Compound, Symmetry, Theory, Remark, Bulk modulus B [GPa], lab value
CdInSbSe, R3m, PET-OMAD-S (machine-learned potential), -, 44, -
AgPt8, I4/mmm, PBEsol, -, 266, -
GeLiNaSe4Zn, Pc, PBEsol, -, 33, -
Hf3C2N, P-3m1, HSE06, -, 258, -
Ba2CuIn, Fm-3m, HSE06, -, 22, -
PbZn2CdSe2Te2, Cm, PBEsol, -, 39, -
AlF4Ga3Se4, P3m1, rVV10, -, 33, -
IrSnV, F-43m, PBEsol, -, 182, -
Ga2In2SSe3, Pm, rVV10, -, 29, -
OSr, P6_3/mmc, PET-OMAD-S (machine-learned potential), -, 87, "OSr (Fm-3m): bulk modulus 90.6 GPa (isothermal, powder XRD compression)"
AuTa3Zn2, P4/mmm, HSE06, -, 174, -
CoNi5, Cmmm, PBEsol, -, 232, -
CdMgSe2TeZn, P1, PBEsol, -, 49, -
TiSi4C5, Imm2, r2SCAN, -, 212, -
GaTa3, Pm-3n, PET-OMAD-S (machine-learned potential), -, 177, -
ScTaC2, R3m, SevenNet-0 (machine-learned potential), doubtful: the cell is unstable against strain in DFT, 204, -
BiGeTe2, R-3m, HSE06, -, 53, -
BaCuF4, P4/mbm, SevenNet-l3i5 (machine-learned potential), -, 55, -
Co10GeSi, Imm2, PBEsol, doubtful: it relaxed to a cell whose proportions differ from the given one's by over 8%, 227, -
BiCsF6Pb, P312, PET-MAD-S 1.6 (machine-learned potential), -, 18, -
Pb3Ru5, Cmmm, PET-OMat-S (machine-learned potential), -, 152, -
Ba4ZnBi5, C2/m, r2SCAN, -, 29, -
Hf4RhZn, P4/mmm, PBEsol, -, 137, -
NiCuSn, I4/mmm, LDA, -, 154, -